First-principles data

When the (01-12) ZnRhF6 surface in R-3, rhombohedral (top layer F, then 2 F, from the bulk band edges) is calculated with DFT (r2SCAN), the electron affinity is 8.01 eV. We ran DFT (r2SCAN) on the (0 0 1) BaAu2Sn2 surface in P4/nmm, tetragonal (top layer half a layer of Ba, then Au) and found that its work function is 1.85 eV. We ran r²SCAN+U on the (1 1 0) MnSc2O4 surface in Fd-3m, cubic (top layer half a layer of O, then half a layer of Sc, half a layer of O and MnScO2) and found that its filled surface states above valence top is 1.04 eV, its empty surface states below conduction bottom is 0.17 eV and its tensile surface stress averaged over directions is -1.0 N/m. When the (1 0 0) Ga4Sb3As surface in P-43m, cubic (top layer half a layer of SbAs, then 2 Ga) is calculated with r²SCAN+rVV10, the calculated gap at face is 0.12 eV.